Computed values

formula	symmetry	system	theory	remark	result
barium cadmium antimonide (Ba2CdSb2)	Cmc21, orthorhombic	-	PBEsol+D3(BJ)	-	hole mass (harmonic mean over directions) 0.216 m_e
Mg2CdZnO4	I-42m	-	DFT-HSE06	-	energy of formation -1.97 eV per atom
Ru4Al3Ge	Pmmm	-	PET-OMat-S (machine-learned potential)	-	shear modulus (Hill average) 102.8 GPa; Young's modulus (Hill average) 263.3 GPa; Poisson's ratio (Hill average) 0.281; longitudinal speed of sound in a polycrystal 6.297 km/s; transverse speed of sound in a polycrystal 3.474 km/s; elastic Debye temperature 482.9 K
Ru-Cu-Al compound RuCuAl2	Cmmm, orthorhombic	-	DFT-r2SCAN	-	density 6.947 g/cm³; mean distance to the nearest neighbour 2.561 Å; lattice constant a 5.746 Å; lattice constant b 11.98 Å; lattice constant c 3.037 Å; mean distance from the Cu site to its 8 nearest neighbours 2.580 Å
Ga5N2As3	R3m, rhombohedral	9 GPa	DFT-r2SCAN	without LO-TO splitting	top optical phonon 661 cm⁻¹
In4AlPAs4	Imm2, orthorhombic	-	HISS	-	volume 26.2 Å³ per atom
niobium molybdenum silicide (NbMoSi2)	Imm2, orthorhombic	-	PBEsol+DMFT	-	largest lasting moment of a d shell in the paramagnet 0.110 μB; largest instantaneous moment of a d shell 1.742 μB; mass enhancement of the quasiparticles 1.111
Y-Cu-Sn compound YCuSn	P63mc, hexagonal	cell parameters taken from ZrCuSn	DFT-PBEsol	without LO-TO splitting	top optical phonon 239 cm⁻¹
Ge2PtS6	C2/m, monoclinic	-	r2SCAN+rVV10	-	energy of formation -0.47 eV per atom
calcium lead oxide (Ca4PbO5)	I4/m, tetragonal	-	TM	doubtful	hole mass (harmonic mean over directions) 0.483 m_e
Pb3SnS2Se2	R-3m, rhombohedral	-	DFT (LDA)	doubtful: the gap is so narrow that the bands may be crossed or inverted	computed smallest direct gap 0.026 eV
Ta-Pd-Rh-Al compound TaPdRhAl	I4/mmm, tetragonal	-	PET-OMAD-S (machine-learned potential)	-	energy of formation -0.70 eV per atom